Computed values

formula  space group  case  functional  surface energy [J/m²]
SnPt2Gd (10-10)  P63/mmc  -  DFT (r2SCAN)  1.4
Zr3Ge  P42/n  (510) surface  r2SCAN+rVV10  2.1
BeHg4Se5 (210)  I-4  -  DFT (r2SCAN)  0.2
ZnCuAgGeTe4 (102)  I-4  -  DFT (r2SCAN)  0.3
4H-NbSe2  P-6m2  (0001) surface  r2SCAN+rVV10  0.2
Pd5TlAs  P4/mmm  (101) surface  DFT (r2SCAN)  1.3
Nb5Si3B (0001)  P63/mcm  -  DFT (r2SCAN)  2.4
Al7MgBa2 (110)  C222  -  r2SCAN+rVV10  0.9
Rh5LaP2 (121)  Immm  -  DFT (r2SCAN)  1.6
CrB-type tantalum monoboride (010)  -  -  DFT (r2SCAN)  3.4
CoZrGe (112)  Pnma  -  DFT (r2SCAN)  2.0
Ga2Mo2C (10-10)  P63/mmc  -  DFT (r2SCAN)  1.6
Ag16InGa7B8Se32  I-4  (100) surface  DFT (r2SCAN)  0.9
Al3PtTi2 (151)  Cmmm  -  DFT (r2SCAN)  1.9
ordered CdGeAs0.5P1.5 (210)  C2  -  r2SCAN+rVV10  0.8
Nb4PdCo2S12 (20-1)  C2/m  no spin  r2SCAN+rVV10  0.2